rev-vdW-DF2 gives AlSbB2O6 (C2/c) a heat of formation of -2.32 eV per atom.